DFT results

Task: estimate the DFT (r2SCAN) result for Ti substituting for Cu at the coincidence interface of Al-terminated θ-CuAl2(001) with O-terminated α-quartz SiO2(0001) (most stable site, one solute atom per 1.08 nm², matched at 3:5 surface cells, rotated by 15°, SiO2 strained by 3.5% and -0.4%) (remark: an idealized interface, with no sites tried inside the SiO2; the partner has distorted).
Answer: shortest Ti–Al interatomic distance involving the solute 2.62 Å, shortest Ti–Cu interatomic distance involving the solute 2.75 Å, shortest Ti–O interatomic distance involving the solute 3.39 Å, m$_{Hirshfeld}$ of the Ti solute 0.00 Bohr magnetons and titanium solute atomic volume from Voronoi analysis 18.0 Å³